Mg3 N6 Ti2 V1 (P-1); r2SCAN; Ti 3d electron count per atom (filled states): 2.2; mean energy of the filled titanium 3d states measured from the valence band edge: -4.15 eV; V 3d electron count per atom (filled states): 3.2; mean energy of the filled vanadium 3d states measured from the valence band edge: -3.57 eV; N 2p electron count per atom (filled states): 4.5; mean energy of the filled nitrogen 2p states measured from the valence band edge: -3.83 eV
Au2 Bi4 Pt1 (Cmmm); r2SCAN+rVV10; Bi 6p electron count per atom (filled states): 3.1; DOS-weighted average of E − E$_F$ over occupied Bi 6p states: -3.43 eV